First-principles data

| Compound | System | Functional | Bond length Cl-Si (the shortest at the defect) [Å] |
|---|---|---|---|
| 4H-carborundum | Ga–Cl complex (GaSi–ClC), 4H polytype, -2 charge state, C1 symmetry | PBEsol at r2SCAN's lattice | 2.191 |